Calculations on MgSnP2 in I-42d with r2SCAN yield a volumetric mass density of 3.40 g/cm³, an energy relative to the most stable decomposition products of -10 meV per atom and a cohesive energy of 3.35 eV per atom.